Computed values

With PBEsol, we obtain for the band of the umbrella of CH3 bonded to C (mixed with the wag of CH2 bonded to C and N; 2 modes per cell) at the reacting site before the step (O)2Hf(NEtMe)2* + H2O → (O)2Hf(NEtMe)(OH)* + HNEtMe (earlier: Hf(NEtMe)4 binds at O-H and loses NEtMe as HNEtMe, then the grafted group loses NEtMe as HNEtMe to another O-H) on a-SiO$_2$ surface at a coverage of 4.1 OH/nm² (slab model with a cell area of 1.5 nm²) (remark: such values missed their lab check in r2SCAN+rVV10; one small patch, and a learned potential made the glass) an intensity-weighted ⟨ν̃_harm⟩ of 1333 cm^-1. Calculations on planar-constrained hexagonal h-AlN with 16.7% of the cations replaced by Mg and 16.7% by Si (on a wurtzite-phase (0001) template at -2% epitaxial strain, single quasirandom Al$_{32}$Mg$_8$Si$_8$N$_{48}$ supercell) with r2SCAN+rVV10 (remark: not checked against measurements) yield a lattice parameter a of 3.054 angstrom and a unit-cell parameter c of 4.694 angstrom. With rev-vdW-DF2//r2SCAN+rVV10, we obtain for the reaction O-H* + Al2Cl6 → O-Al2Cl5* + HCl (first ligand exchange) on (0001) surface of α-Al$_2$O$_3$, hydroxylated with 15.3 bridging OH per nm² (computational cell spanning 1.37 nm^2) (remark: r2SCAN+rVV10 missed its lab check on barriers; a barrierless path may exist; a higher saddle may lie on the way; other bonds change too; the path ends above the lowest product, and the step's own rise may be far lower) an overall barrier for reaction and desorption, taken as the largest uphill energy difference from any earlier to any later state of 1.18 eV. With HISS, we obtain for nitrogen vacancy near the Al$_2$SiO$_5$/GaN(0001) interface (0.8 Å into the GaN from interface 2, the N face, (000-1), of GaN against Al2SiO5, at a site bonded to 3 Ga + 1 Si, Fermi level at the VBM of GaN, against N2 molecules) (remark: one site in one model; includes a wider rearrangement of the stack; not checked against measurements) a defect formation energy in charge state +3 of -2.76 eV, a defect formation energy in charge state +2 of -1.59 eV, a defect formation energy in charge state +1 of -0.51 eV and a defect formation energy in charge state 0 of 3.37 eV. Calculations on a shorted capacitor of wurtzite Al0.67Sc0.33N (0001) between Pt(111) electrodes (8 cation planes thick, ordered alloy with zigzag chains of the rarer cation, fcc Pt strained to fit the film, abrupt single-domain model, with Nb in place of the metal of the electrode's first plane at its top interface, polarized toward the top interface) with r2SCAN+rVV10 (remark: not checked against measurements; an electrode reconstructed) yield a P$_⊥$ (E = 0, mid-film structure, vs. layered hexagonal) of 105.3 μC cm⁻², an electric flux density at the center of the film of 104.9 μC cm⁻² and an out-of-plane strain at the film center relative to bulk with the same in-plane lattice parameters of -0.2 %. With G0W0@ωB97X-D3(BJ)//ωB97X-D3(BJ), we obtain for gaseous SnF4 (name: tin tetrafluoride) (remark: not checked against measurements) an ionization energy of occupied level 2, counted from the highest, degenerate levels grouped of 17.3 eV, an ionization energy of occupied level 3, counted from the highest, degenerate levels grouped of 19.8 eV and an ionization energy of occupied level 4, counted from the highest, degenerate levels grouped of 37.1 eV. Calculations on palladium on the aluminum site (Pd$_\text{Al}$) in w-AlN (charge +1, spin 1, about C3v symmetry, nucleus: Al with 4 N at 1.87 to 1.91 Å, 3.02 Å from the atom with the most spin, mean of 3 alike) with DD-PBE0 on HSE06 geometries yield a quadrupole coupling constant C$_Q$(²⁷Al) of 4.79 MHz and a N↑ − N↓ in the atom's Voronoi cell of 0.001 electrons. With RPBE//rev-vdW-DF2, we obtain for the reaction MoO2(acac)2* → MoO(acac)2* + O* on Mo(110) precovered with 9.1 NH per nm² (1.75 nm² cell, acac: acetylacetonate) (remark: the layer has a lower arrangement that the search missed; the barrier may be too high, as the path starts above the reactants' lowest state; the layer rearranges into a higher form than its reference, and a lower one may exist; it binds differently on the clean surface) a coverage-induced shift of the transition-state energy from its clean-surface value, both relative to the gas phase of 3.89 eV. Calculations on Si on P's site in InAl3P4 (space group P-43m) (an ordered alloy, in the growth that favours it most, with chemical potentials relative to the elements of 0 eV for Si and -0.76 eV for P) with r2SCAN with HSE06 band edges (remark: not converged with the cell's size; the defect may not keep this charge in a larger cell; not checked against measurements) yield a defect formation energy at the valence band maximum (q = +2) of 2.05 eV. With r2SCAN-D4//ωB97X-D3(BJ), we obtain for the gas-phase oxidative addition NbHCp2 + Si2H6 → NbH(SiH3)2Cp2 (remark: the same calculation in ωB97M-V missed its lab check on transition metals' reaction enthalpies) a H(products) − H(reactants) at 298 K of -152.9 kJ/mol. Calculations on H_i in a-In-La-O (In:La = 5:1) (charge state q = -1, hydroxyl with r(O–In) = 2.13, 2.25 Å, r(O–La) = 2.49 Å and r(H···O) = 1.72 Å to the next O) with r2SCAN (remark: a learned potential made the glass; this method's wavenumbers just missed their lab check) yield a harmonic vibrational frequency of the O-H stretch of 3229 cm^-1, a r(O–H) of 0.987 angstrom and a net atomic charge of H from Bader analysis of 0.61 e. With ωB97M-V//ωB97X-D3(BJ), we obtain for the gas-phase dissociation ScCp2H → ScCp2 + H (remark: not checked against measurements) a bond dissociation energy at 0 K of 2.85 eV. With RPBE + transition-state theory with a kT/h prefactor, we obtain for a near-interfacial As DB backed by one Al and two Ga in the Al$_2$O$_3$/GaAs(001) heterostructure (As-terminated substrate) (1.0 Å into the GaAs from interface 2, the lower As-terminated (001) face of GaAs against Al2O3, total charge 0, reaction: As-H + H′2 → As-H′ + HH′) (remark: one path at one site in one model; not checked against measurements) a base-10 logarithm of the zero-point-corrected forward rate in s⁻¹ at 125 °C of -5.4, a base-10 logarithm of the zero-point-corrected forward rate in s⁻¹ at 400 °C of 2.3, a log10 of the ZPE-corrected reverse rate constant in s⁻¹ at 125 °C of -7.4 and a log10 of the ZPE-corrected reverse rate constant in s⁻¹ at 400 °C of 1.1. With rev-vdW-DF2, we obtain for WF6 adsorbed on Si-terminated tetragonal WSi2(112) precovered with 14.5 Si per nm² (1.24 nm² cell) (remark: this method missed its lab check on clean surfaces; an adsorbed state may be short-lived; the search may have missed a lower arrangement of the layer; it binds differently on the clean surface) a change in adsorption energy relative to the clean surface (positive = weaker binding) of 0.54 eV. With r2SCAN, we obtain for Si dangling bond back-bonded to two Si and one O near the Al$_2$O$_3$/Si(001) interface (0.6 Å into the Si from interface 1, the upper (001) face of Si against Al2O3, total charge 0, reaction: Si-H + NH3 → Si-NH2 + H2) (remark: one path at one site in one model; the bonds that change differ from those named; not checked against measurements) a barrier for the forward reaction of 1.02 eV. Calculations on one Pb atom on free-standing graphene with a six-atom hole (one ring) whose 6 rim atoms each carry one F (at the transition state for passing through) with r2SCAN+rVV10 yield an E$_{def}$ of the sheet of 7.44 eV. With r2SCAN, we obtain for an interstitial oxygen atom (O$_\text{i}$) in ZrB$_2$ (space group P6/mmm, hexagonal) (at 1 bar O$_2$, assuming no compound formation) (remark: not checked against measurements) a common logarithm of the equilibrium O-to-host atom ratio in solid solution at 100 °C of -22.7, a common logarithm of the equilibrium O-to-host atom ratio in solid solution at 400 °C of -14.7 and a common logarithm of the equilibrium O-to-host atom ratio in solid solution at 800 °C of -10.9. With PBEsol ΔSCF on r2SCAN+rVV10 geometries, we obtain for a Ga atom (bonded to 3 Cl, and to O of the surface) of intact adsorbed GaCl3 on Ru(0001) slab with an ordered (2×2) overlayer of O adatoms in threefold hcp positions (¼ monolayer) (at a coverage of 0.99/nm²) (remark: its lab check passed, but had no case like this; its calibration, in a metal, may not carry over; at best metastable, as a reacted form is lower) a binding energy of the Ga 2p3/2 photoemission line (zero at the Fermi level, calibrated using one measured line) of 1117.66 eV. Calculations on gaseous BF2Cl (name: chlorodifluoroborane) with binary-encounter-Bethe (BEB) theory on G0W0 levels//ωB97X-D3(BJ) (remark: this method missed its lab check) yield a maximum total electron-impact ionization cross section of 6.65 Å². Calculations on Cl on O's site next to La on Zr's site in monoclinic ZrO2 (space group P21/c) (charge +1, spin 1/2, on the O site with 3 Zr at a mean 2.09 Å, about C1 symmetry, nucleus: La with 6 O at 2.25 to 2.46 Å and 1 Cl at 2.84 Å, part of the defect, 3.75 Å from the atom with the most spin) with HSE06 (remark: this charge is never the stable one; the isotropic part lacks core polarization) yield a ¹³⁹La Fermi contact hyperfine coupling of -0.92 MHz and an anisotropic ¹³⁹La hyperfine coupling constant b (A∥ = a + 2b) of -0.30 MHz. With r2SCAN on HSE06 geometries, we obtain for Al on La's site next to Zr on La's site in hexagonal La2O3 (space group P-3m1) (charge 0, spin 1/2, about Cs symmetry, nucleus: O with 1 Al at 1.78 Å, 1 Zr at 2.34 Å and 2 La at 2.51 Å, 2.34 Å from the atom with the most spin) (remark: this charge is never the stable one) a ¹⁷O quadrupolar coupling constant C$_Q$ of -1.47 MHz and a N↑ − N↓ in the atom's Voronoi cell of 0.051 electrons. Calculations on a surface O atom (bonded to 3 Ti, and to Hf of the adsorbate; 1.2 Å below the adsorbate-free surface's top heavy atom) beside reacted Hf(NMe2)4 (split into C6H18HfN3 (on O and Ti) and C2H6N (on Ti)) on clean rutile TiO$_2$(110) surface (at a coverage of 0.87/nm²) with r2SCAN ΔSCF on r2SCAN+rVV10 geometries (remark: its lab check passed, but had no case like this; other products may be lower) yield an O 1s binding energy (referenced to the vacuum level of the adsorbate-free surface, calibrated to one measured line) of 536.25 eV, an oxygen 1s core-electron binding energy shift (ΔCEBE) from the same level in the substrate of 0.19 eV, an O 1s core-level shift excluding final-state screening, relative to the same line of the substrate of 0.04 eV and a screening component of the substrate-referenced oxygen 1s binding-energy shift of 0.15 eV. Calculations on a single Ag atom inserted into an amorphous SiCN:H network with 39 at.% H (defect charge 0, ensemble average over cells) with r2SCAN (remark: the glass is a bond-switching model) yield a Bader net charge q$_B$ of Ag at the top of the migration barrier of 0.06 e, a M$_{tot}$ at the migration TS of 1 μB, a first-neighbor distance of Ag at the saddle point for migration of 2.05 angstrom and a deformation energy of the glass at the diffusion transition state of 0.13 eV. With r2SCAN+rVV10, we obtain for a bilayer of GaSe-type Ga2SSe (Se-Ga-Ga-S from the bottom) on GaSe sliding from AbbA BccB to AbbA CaaC stacking (stacking listed bottom to top, anions in uppercase, layers strained to a common in-plane lattice constant) (remark: not checked against measurements; the shear stress is rough) a peak interlayer shear stress (out of AbbA CaaC stacking) of 257 MPa. Calculations on gaseous AsMe2(OiPr) (name: isopropoxydimethylarsine) with ωB97X-D3(BJ) yield a central atom–ligand distance d(As–C) of 1.945 angstrom, an As–O interatomic distance of 1.801 angstrom, a bond angle ∠(C–As–C) of 96 degrees, a smallest ∠(C–As–O) of 95 degrees and a θ$_{max}$(C–As–O) of 98 degrees. With r2SCAN+rVV10, we obtain for the reaction PH3(g) + Cl* → PH2* + HCl(g) (exchange with a surface group; the two bonds swap partners) at a surface Sn atom next to Ge on Ge(001)-2x1:Cl (2.56 nm² simulation cell) a P-Sn internuclear distance across the new bond in the optimized product structure of 2.51 angstrom. Calculations on interstitial Cl in TiAlN2 (space group I41/amd) (Cl takes a site of N and pushes that atom out, under 1 bar each of HCl and H2, if no compound forms) with r2SCAN+rVV10 on rescaled r2SCAN geometries (remark: not checked against measurements; the small cell strains the interstitial, raising its energy) yield a common logarithm of the equilibrium Cl-to-host atom ratio in solid solution at 100 °C of -118.6, a common logarithm of the equilibrium Cl-to-host atom ratio in solid solution at 400 °C of -68.0 and a common logarithm of the equilibrium Cl-to-host atom ratio in solid solution at 800 °C of -44.4. With r2SCAN, we obtain for an H atom (neighbours Zn at 1.66 Å (which has 3 O), Ga at 1.83 Å (4 O); nearest O at 2.40 and 2.54 Å) at an O vacancy holding one H (charge 0; as H on metal; the missing O was bonded to 2 Ga and 2 Zn; nearest metals Zn at 1.9 Å, Ga at 2.0 Å, Zn at 2.4 Å, Ga at 2.4 Å and Zn at 3.4 Å) in amorphous Ga-Zn oxide (Ga:Zn = 2:1) (remark: not checked against measurements; a learned potential made the glass; it may ionize in a larger cell; this form is never the stable one in HSE06) an A$_{iso}$(¹H) of 66.3 MHz, a principal ¹H hyperfine coupling constant of least magnitude of 63.5 MHz, a ¹H hyperfine coupling tensor principal component (intermediate in magnitude) of 65.0 MHz and a largest-magnitude principal value of the ¹H hyperfine tensor of 70.5 MHz. With ωB97M-V/SMD//B3LYP-D4, we obtain for the H$_2$SO$_5$-driven aqueous oxidation of the Si-C bond of the cluster Si(OH)$_2$F-CH$_2$SiH$_3$, modelling SiC or SiCO (1 mol dm⁻³ preassociated etchant, 3 further water molecules treated explicitly, oxidation in more than one elementary step) (remark: this method missed its lab check) a ΔE$_{el}$(separated reactants → reactant complex) of -43.9 kJ/mol, an electronic energy of TS1 (Si–O bond formation and H transfer) relative to the separated reactants of 10.9 kJ/mol, an E$_{el}$(adduct intermediate) − E$_{el}$(separated reactants) of 4.0 kJ/mol and an electronic energy of the exit-channel complex relative to the separated-reactant asymptote of -364.9 kJ/mol. Calculations on migration of the carbon interstitial in C-type Sc$_2$O$_3$ (path: the lowest for long-range travel, charge -2) with PBEsol (remark: a rival form or path lies close; not checked against measurements) yield a ΔP$_{min}$, lowest principal value of the transition-state elastic dipole tensor less the orientational average of the ground-state one (P > 0 for expansion) of -12.7 eV, an intermediate principal value of the saddle-point elastic dipole tensor relative to the orientation-averaged ground state (positive = expansive) of -2.3 eV and a max. principal value of the migration dipole tensor, transition state minus orientational average of the ground state (> 0 for expansion) of 8.0 eV. With vdW-DF2, we obtain for tris(dimethylamino)silane adsorbed on the clean tantalum(110) surface (coverage 0.81 per nm², reacted: split into SiC6H18N3 (on Ta) and H (on Ta), 1 Si-H bond opened) (remark: the same calculation in r2SCAN+rVV10 missed its lab check; other products may be lower) a reactive adsorption energy from the gas (negative if exothermic) of -2.05 eV. With TASK on r2SCAN geometries, we obtain for crystalline Si$_3$Ge (P-4m2) with 7.5×10²⁰ cm⁻³ of Tl impurities at 2.08% Si-site occupancy (ordered alloy, periodic neutral dopants, site beside 2 Si and 2 Ge, undoped r2SCAN lattice, site symmetry mm2, no SOC) (remark: not checked against measurements; another form is close in energy, and other methods may prefer it) an energy shift of the top of the valence band on doping, with the cores of the host atoms lined up of 0.200 eV, a valence-band-edge spectral weight after doping of 86 %, a Tl character at the top of the valence band of 6.1 %, a doping-induced conduction band edge shift (aligned at the host cores) of 0.050 eV, a band-unfolding weight of the CBM state of 96 % and an atom-projected weight of Tl at the conduction band edge E$_C$ of 0.9 %.